Task: estimate the harmonic transition-state theory on r2SCAN+rVV10//rev-vdW-DF2 result for NH2* → NH* + H* on Ru(0001) (remark: the same calculation in rev-vdW-DF2 missed its lab check on barriers).
Answer: decadic logarithm of the forward rate coefficient in s⁻¹ at 200 °C 7.2, decadic logarithm of the forward rate coefficient in s⁻¹ at 300 °C 8.2, decadic logarithm of the forward rate coefficient in s⁻¹ at 400 °C 9.0 and 300 °C reverse rate constant per site at unit coverages, log10(k/s⁻¹) 0.6